Simulation summary

Calculations on Rb₂CdBr₃Cl [Immm] with r2SCAN+rVV10 shifted to the HSE06 gap yield a refractive index at 589 nm for light polarized along a of 1.75, a refractive index n along [010] at λ = 589 nm of 1.79 and an index of refraction along c at a wavelength of 589 nm of 1.79.

With r2SCAN+rVV10 shifted to the HSE06 gap, we obtain for Tl₃Er₃PaS₈ [R3̄m] a no(589 nm) of 2.57 and an index of refraction along c at a wavelength of 589 nm of 2.54.

Calculations on KAlP₂S₆ [Fdd2] with r2SCAN+rVV10 shifted to the HSE06 gap yield a refractive index at 589 nm for light polarized along a of 2.10, a refractive index n along [010] at λ = 589 nm of 2.18 and an index of refraction along c at a wavelength of 589 nm of 2.31.

Calculations on Sr2Pb2HoCu3O8 [P21/c] with r2SCAN shifted to the HSE06 gap yield a refractive index n at 3° from [100] (λ = 589 nm) of 2.44, a refractive index n along [010] at λ = 589 nm of 2.69 and a principal refractive index at 589 nm (axis nearly normal to the ab plane) of 2.69.

Calculations on Zr₂N₂Te [Immm] with r2SCAN shifted to the HSE06 gap yield a refractive index at 589 nm for light polarized along a of 3.73, a refractive index n along [010] at λ = 589 nm of 2.82 and an index of refraction along c at a wavelength of 589 nm of 3.19.

Calculations on Rb₂NaBO₃ [C2] with r2SCAN shifted to the HSE06 gap yield a refractive index at 589 nm at 41° to the c axis of 1.58, a refractive index n along [010] at λ = 589 nm of 1.61 and a refractive index n at 30° from [100] (λ = 589 nm) of 1.62.

Calculations on Li₂MgN₂H₂ [Pbcn] with r2SCAN shifted to the HSE06 gap yield a refractive index at 589 nm for light polarized along a of 1.85, a refractive index n along [010] at λ = 589 nm of 1.79 and an index of refraction along c at a wavelength of 589 nm of 1.87.

With r2SCAN shifted to the HSE06 gap, we obtain for Gd₅Ru₂O₁₂ [C2/m] an index of refraction along c at a wavelength of 589 nm of 2.25, a RI (589 nm, ⊥ bc plane) of 2.52 and a refractive index n along [010] at λ = 589 nm of 3.28.

Calculations on germanium(II) fluoride (GeF₂) [P2₁2₁2₁] with r2SCAN+rVV10 shifted to the HSE06 gap yield a refractive index at 589 nm for light polarized along a of 1.74, a refractive index n along [010] at λ = 589 nm of 1.81 and an index of refraction along c at a wavelength of 589 nm of 1.79.

With r2SCAN shifted to the HSE06 gap, we obtain for FeAs₄ [C2/m] a refractive index n along [010] at λ = 589 nm of 4.68, a refractive index at 589 nm for light polarized along a of 4.75 and a refractive index n for 589 nm light polarised normal to (001) of 5.15.

Calculations on Rb3NaPbO4 [P21/c] with r2SCAN shifted to the HSE06 gap yield a refractive index at 589 nm at 8° to the c axis of 1.83, a principal refractive index at 589 nm (axis close to the bc-plane normal) of 1.86 and a refractive index n along [010] at λ = 589 nm of 1.86.

With r2SCAN shifted to the HSE06 gap, we obtain for BaCuAs2O7 [P21/c] a principal refractive index at 589 nm (axis close to the bc-plane normal) of 1.72, a refractive index n along [010] at λ = 589 nm of 1.77 and a refractive index at 589 nm at 4° to the c axis of 1.77.

Calculations on ZrP₂Se₆ [P4₂/m] with r2SCAN+rVV10 shifted to the HSE06 gap yield a no(589 nm) of 3.14 and an index of refraction along c at a wavelength of 589 nm of 3.62.

Calculations on C₄H₈N₃O₃P [P2₁] with r2SCAN+rVV10 shifted to the HSE06 gap yield a refractive index n at 35° from [100] (λ = 589 nm) of 1.59, a refractive index n along [010] at λ = 589 nm of 1.80 and a refractive index at 589 nm at 40° to the c axis of 1.83.

With r2SCAN+rVV10 shifted to the HSE06 gap, we obtain for CaLaO₂I [P2₁/m] a principal refractive index at 589 nm (axis close to the bc-plane normal) of 1.97, a refractive index n along [010] at λ = 589 nm of 2.00 and a refractive index at 589 nm at 6° to the c axis of 2.04.

Calculations on Fr₃GaO₃ [C2/m] with r2SCAN+rVV10 shifted to the HSE06 gap yield a refractive index n at 36° from [100] (λ = 589 nm) of 1.90, a refractive index n along [010] at λ = 589 nm of 1.94 and a refractive index at 589 nm at 53° to the c axis of 1.96.

Calculations on C₈H₉F₈N₄NiP [C2/c] with r2SCAN+rVV10 shifted to the HSE06 gap yield a refractive index n at 39° from [100] (λ = 589 nm) of 1.64, a refractive index n along [010] at λ = 589 nm of 1.68 and a refractive index at 589 nm at 29° to the c axis of 1.77.

Calculations on Li₂YNpF₈ [I4̄] with r2SCAN shifted to the HSE06 gap yield a no(589 nm) of 1.52 and an index of refraction along c at a wavelength of 589 nm of 1.54.

With r2SCAN shifted to the HSE06 gap, we obtain for GdTa3O9 [Pnma] a refractive index at 589 nm for light polarized along a of 2.22, a refractive index n along [010] at λ = 589 nm of 2.29 and an index of refraction along c at a wavelength of 589 nm of 2.20.

Calculations on BaGaB₄O₈(OH)·H₂O [P1̄] with r2SCAN shifted to the HSE06 gap yield a refractive index at 589 nm at 41° to the c axis of 1.58, a refractive index n at 23° from [100] (λ = 589 nm) of 1.60 and a RI at 589 nm (vibration direction 35° from b) of 1.65.

Calculations on NbO(PO4) [Cc] with r2SCAN shifted to the HSE06 gap yield a refractive index n at 29° from [100] (λ = 589 nm) of 1.88, a refractive index n along [010] at λ = 589 nm of 1.89 and a refractive index at 589 nm at 59° to the c axis of 2.05.

Calculations on K₂YSbSe₄ [P2/m] with r2SCAN+rVV10 shifted to the HSE06 gap yield a principal refractive index at 589 nm (axis nearly normal to the ab plane) of 2.77, a refractive index n along [010] at λ = 589 nm of 3.25 and a refractive index n at 7° from [100] (λ = 589 nm) of 3.36.

With r2SCAN+rVV10 shifted to the HSE06 gap, we obtain for RbZnIF₂ [Cmcm] a refractive index at 589 nm for light polarized along a of 1.64, a refractive index n along [010] at λ = 589 nm of 1.73 and an index of refraction along c at a wavelength of 589 nm of 1.64.

With r2SCAN shifted to the HSE06 gap with spin–orbit coupling, we obtain for YBiO3 [R3c] a no(589 nm) of 2.32 and an index of refraction along c at a wavelength of 589 nm of 2.27.

With r2SCAN+U shifted to the HSE06 gap, we obtain for InUBr₆ [R3̄] a no(589 nm) of 1.32 and an index of refraction along c at a wavelength of 589 nm of 1.62.

Calculations on Li₄CuNBr₂ [Immm] with r2SCAN shifted to the HSE06 gap yield a refractive index at 589 nm for light polarized along a of 2.42, a refractive index n along [010] at λ = 589 nm of 1.95 and an index of refraction along c at a wavelength of 589 nm of 1.91.

Calculations on Ba₅Ho₈Mn₄O₂₁ [I4/m] with r2SCAN+U shifted to the HSE06 gap yield a no(589 nm) of 2.05 and an index of refraction along c at a wavelength of 589 nm of 2.02.

With r2SCAN+rVV10 shifted to the HSE06 gap, we obtain for Cs3US4 [P2/c] a refractive index at 589 nm for light polarized along a of 2.15, a refractive index n along [010] at λ = 589 nm of 2.20 and a refractive index n for 589 nm light polarised normal to (001) of 2.26.

With r2SCAN shifted to the HSE06 gap, we obtain for PdIrF₆ [P3̄1c] a no(589 nm) of 2.36 and an index of refraction along c at a wavelength of 589 nm of 2.61.

Calculations on C₂H₉N₄NaO₃S [P1̄] with r2SCAN+rVV10 shifted to the HSE06 gap yield a refractive index n at 9° from [100] (λ = 589 nm) of 1.54, a refractive index at 589 nm normal to the ac plane of 1.71 and a refractive index at 589 nm at 15° to the c axis of 1.81.

With r2SCAN shifted to the HSE06 gap, we obtain for Ba₃Y₄O₉ [R32] a no(589 nm) of 1.96 and an index of refraction along c at a wavelength of 589 nm of 1.98.

Calculations on barium metatantalate (BaTa₂O₆) [Pbam] with r2SCAN shifted to the HSE06 gap yield a refractive index at 589 nm for light polarized along a of 2.08, a refractive index n along [010] at λ = 589 nm of 2.07 and an index of refraction along c at a wavelength of 589 nm of 2.19.